DFT results

We ran DFT-HSE06 on Y on La's site next to a vacancy of O in hexagonal La2O3 (P-3m1) (charge -1, spin 1/2, on the O site with 6 La at a mean 2.73 Å, about C1 symmetry, nucleus: La with 7 O at 2.31 to 2.77 Å, 3.96 Å from the atom with the most spin) (remark: this charge is never the stable one; the defect's images may have set the spin's place; the isotropic part lacks core polarization) and found that its A_iso(¹³⁹La) is 14.4 MHz and its anisotropic ¹³⁹La hyperfine coupling constant b (A∥ = a + 2b) is 0.31 MHz.